La10C4I15 [P-1] was studied in r²SCAN+rVV10, from the optical spectrum, where its Drude plasma energy ħω_p equals 0.77 eV. Within r²SCAN+rVV10, from the optical spectrum, intermetallic YTh3 [Pm-3m] is found to have a Drude plasma energy ħω_p of 4.97 eV. the palladium selenide Pd3Se2 [R32] was studied in r²SCAN, from the optical spectrum, where its Drude plasma energy ħω_p equals 3.42 eV. intermetallic HfBe2 [P6/mmm] was studied in r²SCAN, from the optical spectrum, where its Drude plasma energy ħω_p equals 5.55 eV. the tantalum vanadium hydride TaV4H4 [I4/m] was studied in r²SCAN+rVV10, from the optical spectrum, where its Drude plasma energy ħω_p equals 4.05 eV. Within r²SCAN, from the optical spectrum, the niobium molybdenum telluride NbMoTe4 [P-6m2] (wavelength: 3540, thickness: 10) is found to have a Drude plasma energy ħω_p of 1.98 eV. Within r²SCAN, from the optical spectrum, the calcium aluminum germanide Ca2Al3Ge [Cm] is found to have a Drude plasma energy ħω_p of 3.57 eV. Within r²SCAN+rVV10, from the optical spectrum, the cesium scandium sulfide Cs6ScS4 [P63mc] is found to have a Drude plasma energy ħω_p of 0.63 eV. Zr2Ni [I4/mmm] was studied in r²SCAN, from the optical spectrum, where its Drude plasma energy ħω_p equals 3.93 eV. A15 V3Pt [Pm-3n] (wavelength: 633, thickness: 10) was studied in r²SCAN, from the optical spectrum, where its Drude plasma energy ħω_p equals 2.73 eV. Within r²SCAN, from the optical spectrum, the scandium zirconium nitride Sc5Zr4N10 [C2/m] is found to have a Drude plasma energy ħω_p of 2.76 eV. Within r²SCAN+rVV10, from the optical spectrum, intermetallic ErUPt6 [P4/mmm] is found to have a Drude plasma energy ħω_p of 1.87 eV. Within r²SCAN, from the optical spectrum, intermetallic NaZn2Al4 [Cmmm] is found to have a Drude plasma energy ħω_p of 7.00 eV. Within r²SCAN, from the optical spectrum, intermetallic ThMn4Al8 [I4/mmm] is found to have a Drude plasma energy ħω_p of 2.50 eV. Sc2Hf2N3 [C2/m] was studied in r²SCAN, from the optical spectrum, where its Drude plasma energy ħω_p equals 3.33 eV. Within r²SCAN, from the optical spectrum, the yttrium carbide Y3C2 [P-3m1] is found to have a Drude plasma energy ħω_p of 2.12 eV. Within r²SCAN, from the optical spectrum, Th2GeBr2 [R-3m] is found to have a Drude plasma energy ħω_p of 2.99 eV. Li4F3 [R-3m] was studied in r²SCAN+rVV10, from the optical spectrum, where its Drude plasma energy ħω_p equals 3.35 eV. intermetallic Fe2Co3Ga [P-3m1] was studied in r²SCAN, from the optical spectrum, where its Drude plasma energy ħω_p equals 5.46 eV. Within r²SCAN, from the optical spectrum, Ti5Mo3 [R-3m] is found to have a Drude plasma energy ħω_p of 3.62 eV. Ho4GeSi3 [Pmm2] was studied in r²SCAN, from the optical spectrum, where its Drude plasma energy ħω_p equals 3.87 eV. the zirconium iron silicide ZrFe3Si2 [Pmmn] (wavelength: 633, thickness: 10) was studied in r²SCAN, from the optical spectrum, where its Drude plasma energy ħω_p equals 2.10 eV. the hafnium oxide Hf3O [R-3c] was studied in r²SCAN, from the optical spectrum, where its Drude plasma energy ħω_p equals 2.21 eV. intermetallic LiY12Co6 [Im-3] was studied in r²SCAN, from the optical spectrum, where its Drude plasma energy ħω_p equals 1.59 eV.